Computed values

We ran r2SCAN on HfNb3(PO4)6 (space group R3) and found that its onset of opposite-spin states below the top of the valence band is 3.56 eV and its E_CBM(opposite spin) − E_CBM is 0.15 eV.
When KCuUSe3 (space group Cmcm) is calculated with r2SCAN+rVV10, the onset of opposite-spin states below the top of the valence band is 0.59 eV and the E_CBM(opposite spin) − E_CBM is 1.00 eV.
We ran r2SCAN+U+rVV10 on HgMnCl4 (space group R-3m) and found that its onset of opposite-spin states below the top of the valence band is 0.42 eV and its E_CBM(opposite spin) − E_CBM is 0.04 eV.
We ran r2SCAN+U on Rb2MoF7 (space group Pmn2_1) and found that its onset of opposite-spin states below the top of the valence band is 2.29 eV and its E_CBM(opposite spin) − E_CBM is 0.63 eV.